First-principles data

SrPbSnTiO6 (space group I-4), (100) biaxial strain, ε = +1.5%
functional: PBE
directional harmonic mean hole mass ⟨1/mh*⟩⁻¹: 1.194 m0

trigonal yttrium oxyfluoride, (0001) biaxial strain, ε = -2.4%
functional: PBEsol
remark: doubtful
directional harmonic mean hole mass ⟨1/mh*⟩⁻¹: 3.087 m0

α-quartz silica (space group P3121), (0001) biaxial strain, ε = +1.5%
functional: PBE+D3(BJ)
remark: doubtful
directional harmonic mean hole mass ⟨1/mh*⟩⁻¹: 2.968 m0

Li2TaNbSe6 (space group R3)
functional: PBE
directional harmonic mean hole mass ⟨1/mh*⟩⁻¹: 0.462 m0